Computed values

orthorhombic tridymite (O2Si) (No. 20), uniaxial strain ∥ [001]: -3%
functional: DFT-HSE06
computed bandgap: 7.48 eV
expt.: unstrained O2Si (amorphous, fused silica): band gap = 9.0 eV (298 K)